Simulation summary

## CoCuO3 (#148)
r2SCAN+U results
VB1–VB2 splitting in the spin channel of the VBM: 0.00 eV

## InMnBr3 (#62)
r2SCAN+U+rVV10 results
magnitude of the In quadrupole coupling constant: 43.9 MHz
frequency of the uppermost In NQR line: 7.26 MHz

## Pt3Sc4 (#166)
r²SCAN results
bare conduction-electron plasma energy Ep: 2.99 eV
minimum Drude plasma frequency over polarization directions: 2.90 eV
position of the lowest plasmon resonance: 12.04 eV
−ε1/ε2 at 633 nm: 0.44
absorptance averaged over the solar spectrum in the opaque limit: 45 %
T_vis of a 10 nm film: 40 %

## Ba2Cu4GaGe3 (P-4m2)
r²SCAN results
avg. Bader vol. (Ba): 24.5 Å^3
avg. Bader vol. (Cu): 16.5 Å^3
avg. Bader vol. (Ga): 18.8 Å^3
avg. Bader vol. (Ge): 22.1 Å^3

## Ga4BeRh5 (#123)
r²SCAN results
cell volume per atom: 12.9 Å³/atom

## RhSc2 (#227)
r²SCAN results
unscreened plasma frequency: 1.47 eV
Fermi-surface rms average of vF: 1.19 ×10⁵ m/s
product of resistivity and mean free path: 30.6 ×10⁻¹⁶ Ω m²

## ReBaO4Cl (#31)
r²SCAN results
effective mass of electrons: 13.00 m_e

## Ni(SCN)2 (C2/m)
r2SCAN+rVV10 results
effective mass of electrons: 3.60 m_e

## InRh3Mg2 (#65)
r²SCAN results
occupation n_4d per Rh atom: 8.7
occupied Rh 4d band centre relative to EF: -1.85 eV
occupation n_5s per In atom: 1.1
occupied In 5s band centre relative to EF: -6.29 eV
occupation n_5p per In atom: 2.3
occupied In 5p band centre relative to EF: -3.32 eV

## Ta4SiC2P (#187)
r²SCAN results
CIELAB lightness: 79
CIELAB red-green coordinate a*: 0.00
b* (CIELAB color): 5
chroma C*: 5

## Y4P2Te (#166)
r2SCAN+rVV10 results
shear modulus G: 39.3 GPa
Young's modulus: 98.7 GPa
Poisson's ratio: 0.26
density: 4.86 g cm⁻³
B: 67.6 GPa
A^U: 0.67

## HgBiCsTe3 (#63)
r2SCAN shifted to the HSE06 gap + spin-orbit coupling results
long-wavelength limit of the optical refractive index n∞: 3.64
electronic part of the relative permittivity (εel): 13.3
index of refraction at 589 nm: 3.67
long-wavelength birefringence: 1.053
birefringence at a wavelength of 589 nm: 1.153
direct optical absorption onset E_onset at 1 μm⁻¹: 0.92 eV

## HgPd (#198)
r²SCAN results
density of states at the Fermi level with spin-orbit coupling: 0.40 per eV per atom

## C14H15NO5 (P1)
r2SCAN+rVV10 results
main component Vzz of the EFG tensor at N: -2.73 ×10²¹ V/m²
N quadrupolar asymmetry parameter ηQ: 0.88
magnitude of the N quadrupole coupling constant: 1.35 MHz
frequency of the uppermost N NQR line: 1.31 MHz

## Zn3La2Ge6 (#63)
r²SCAN results
remark: metallic, and in good metals electrons carry most of the heat
ratio of bulk modulus to shear modulus: 1.52
longitudinal wave velocity: 4.66 km s⁻¹
speed of sound (transverse waves): 2.76 km s⁻¹
Debye sound velocity vD: 3.05 km s⁻¹
Debye temperature: 333 K
amorphous limit of the lattice thermal conductivity: 0.76 W/m-K

## K3HBrCl (#11)
r2SCAN+rVV10 results
hole effective mass along the b axis: 3.1 m_e
hole eff. mass (11° from ab-plane normal): 26 m_e